We ran RPBE on B3 aluminium arsenide (+6.75% shear strain between [110] and [001]) and found that its calculated E<sub>g</sub> is 1.24 eV. Measurements on unstrained AlAs (F-43m) find a band gap of 2.13 eV (indirect).
We ran DFT-PBEsol on cubic strontium molybdenum trioxide (space group Pm-3m) and found that its lowest zone-center optical phonon frequency (negative if imaginary) is 108.4 cm-1.